optB88-vdW gives In₄PSb₃ (Pmm2, No. 25) (uniaxial strain ε = +3.6% along [001]) a computed band gap of 0.00 eV.
WC predicts that TiTa₂C₃ (P3̄m1, No. 164) (uniaxial strain ε = -3.6% along [0001]) has a computed band gap of 0.00 eV.